With ωB97M-V//ωB97X-D3(BJ), we obtain for gaseous IrS2 (name: iridium disulfide) (remark: spin-contaminated; a ground state's spin is unsure) an energy of the rearranged cation relative to the cation at the neutral geometry of -0.54 eV.
With ωB97M-V//ωB97X-D3(BJ), we obtain for gaseous CpH (name: cyclopentadiene) an energy change of the cation on relaxation from the neutral geometry of -0.21 eV.
With ωB97M-V//ωB97X-D3(BJ), we obtain for gaseous Ni(CO)(PMe3) (name: carbonyl(trimethylphosphine)nickel) an energy change of the cation on relaxation from the neutral geometry of -0.32 eV.
Calculations on gaseous Si(SH)2 (name: bis(sulfanyl)silicon) with ωB97M-V//ωB97X-D3(BJ) yield an energy change of the cation on relaxation from the neutral geometry of -0.35 eV and an energy of the relaxed anion relative to the anion at the neutral geometry of -0.29 eV.
Calculations on gaseous Sc(MeCp)2 (name: bis(methylcyclopentadienyl)scandium) with ωB97M-V//ωB97X-D3(BJ) yield an energy change of the cation on relaxation from the neutral geometry of -0.13 eV.
Calculations on gaseous AlMe2I (name: iododimethylaluminium) with ωB97M-V//ωB97X-D3(BJ) yield an energy change of the cation on relaxation from the neutral geometry of -0.27 eV.
Calculations on gaseous Htfac (name: trifluoroacetylacetone (enol)) with ωB97M-V//ωB97X-D3(BJ) yield an energy of the rearranged cation relative to the cation at the neutral geometry of -0.57 eV and an energy of the relaxed anion relative to the anion at the neutral geometry of -0.47 eV.
Calculations on gaseous MoHF3 (name: trifluorohydridomolybdenum) with ωB97M-V//ωB97X-D3(BJ) yield an energy change of the cation on relaxation from the neutral geometry of -0.44 eV and an energy of the relaxed anion relative to the anion at the neutral geometry of -0.84 eV.